First-principles data

HSE06 ΔSCF on r2SCAN+rVV10 geometries predicts that a C atom (bonded to 3 H and N; one of 2 alike) of intact adsorbed SiMe3(NMe2) on clean (010) surface of β-Ga<sub>2</sub>O<sub>3</sub> (areal coverage of 0.73 per square nanometer) (remark: its lab check passed, but had no case like this; the surface is metastable, as it has a lower form) has a C 1s BE (vs. E<sub>vac</sub> of the adsorbate-free surface, one-point calibration to experiment) of 291.65 eV.